Computed values

r2SCAN meta-GGA gives low-density a-InGaZnO4 (5.24 g/cm³) with interstitial O (at a site where it rests at charge 0 as a peroxide ion, with O bonded to Zn at 1.96 Å, Zn at 2.10 Å, In at 2.23 Å, and O bonded to Zn at 2.01 Å, In at 2.32 Å) (remark: a learned potential made the glass; not checked against measurements, and a related check on crystals missed; a single hole may be bound too weakly; one site in one model) a charge-state transition level (1-/0) under the CBM of 0.67 eV, a charge-state transition level (2-/1-) under the CBM of 1.05 eV, a charge-state transition level (1-/0) referenced to the VBM of 0.89 eV and a charge-state transition level (2-/1-) referenced to the VBM of 0.51 eV.